Simulation summary

[r2SCAN with semicore states] low-density non-crystalline InGaZnO4 (mass density 5.24 g/cm³), O atom (bonded to 2 In and 2 Zn at 2.02 to 2.15 Å), defect-free, quenched sample 5 (remark: such values missed their lab check; a learned potential made the glass): NQCC C_Q for ¹⁷O = 1.46 MHz